Compound; Case; Theory; Remark; Harmonic gallium–oxygen stretch constant for the 2 closest oxygen atoms [eV/Å²]; Spring constant for stretching between gallium and the 3rd closest oxygen atom [eV/Å²]; Bond-stretching force constant k between Ga and its 4th closest O atom [eV/Å²]; Bond-stretching force constant k between Ga and its 5th closest O atom [eV/Å²]; Bond-stretching force constant k between Ga and its 6th closest O atom [eV/Å²]
bixbyite indium oxide; Ga on the In site, In position of site symmetry S₆, defect charge +2; PBEsol; rough, as an atom is too loosely held to be harmonic; 9.2; 10.5; 0.8; 0.2; 0.8